First-principles data

## BF2/W(110) adsorption system
rev-vdW-DF2 results
shortest B–W bond length between adsorbate and surface: 2.28 angstrom
shortest F–W bond length between adsorbate and surface: 2.35 angstrom
r_max(F–B), adsorbate-internal bonds: 1.41 angstrom